DFT results

BaPtZn [P63/mmc, #194], +2% strain along the [11-20] axis, no transverse cell relaxation
functional: PBEsol
lowest optical phonon at the zone centre (negative if imaginary): 46.85 cm⁻¹

In3AlS6 [Cm], at 6 GPa
functional: HSE06+D3
lowest optical phonon at the zone centre (negative if imaginary): -61.21 cm⁻¹

chlorine azide (N3Cl) [Cmc21, #36], under 8 GPa
functional: LDA
lowest optical phonon at the zone centre (negative if imaginary): 107.4 cm⁻¹

CdIn2GeN4 [I-42m, #121]
functional: PET-MAD-S 1.6+D3(BJ) (machine-learned potential)
lowest optical phonon at the zone centre (negative if imaginary): 114.9 cm⁻¹
mean lattice thermal conductivity at 300 K: 33.79 W/(m K)
lattice thermal conductivity across the c axis at 300 K: 35.19 W/(m K)
lattice thermal conductivity along the c axis at 300 K: 30.99 W/(m K)
mean lattice thermal conductivity at 300 K with a single isotope of each element: 35.75 W/(m K)

WSeTe [C2/m, #12]
functional: rVV10
lowest optical phonon at the zone centre (negative if imaginary): 96.21 cm⁻¹

Sc3TiBi2P2 [P3m1, #156]
functional: r2SCAN
lowest optical phonon at the zone centre (negative if imaginary): 57.46 cm⁻¹

VPdSi2 [P4/mmm, #123]
functional: PBEsol
lowest optical phonon at the zone centre (negative if imaginary): 53.35 cm⁻¹

HfZrS3Te [P3m1], -0.75% biaxial strain in the (0001) plane
functional: rVV10
lowest optical phonon at the zone centre (negative if imaginary): 25.35 cm⁻¹

alpha-VIr [Cmmm, #65], uniaxial strain ε = -1% along [100]
functional: r2SCAN
lowest optical phonon at the zone centre (negative if imaginary): 121.4 cm⁻¹

Li2BaSrSb2 [P-3m1]
functional: PET-OMAD-S+D3(BJ) (machine-learned potential)
lowest optical phonon at the zone centre (negative if imaginary): 74.96 cm⁻¹

GeIrF6 [R-3, #148]
functional: SevenNet-l3i5 (machine-learned potential)
lowest optical phonon at the zone centre (negative if imaginary): 87.14 cm⁻¹

Ag2SnSeTe2 [Cmc21]
functional: PET-MAD-S 1.6 (machine-learned potential)
lowest optical phonon at the zone centre (negative if imaginary): 21.53 cm⁻¹
mean lattice thermal conductivity at 300 K: 0.573 W/(m K)
mean lattice thermal conductivity at 300 K with a single isotope of each element: 0.574 W/(m K)

Cs3PS3 [R3m], -1.5% uniaxial strain along [1-100]
functional: r2SCAN
lowest optical phonon at the zone centre (negative if imaginary): 41.77 cm⁻¹
mean electronic relative permittivity: 3.710
long-wavelength refractive index (mean over directions): 1.926

Pd4AuIn [C2/m, #12], under 3 GPa
functional: r2SCAN
lowest optical phonon at the zone centre (negative if imaginary): 98.29 cm⁻¹

C5N4 [R3c], at 0.5 GPa
functional: rVV10
lowest optical phonon at the zone centre (negative if imaginary): 60.13 cm⁻¹

ScSbSe3 [P21/m, #11], uniaxial strain ε = +2% along [100]
functional: rVV10
lowest optical phonon at the zone centre (negative if imaginary): 48.70 cm⁻¹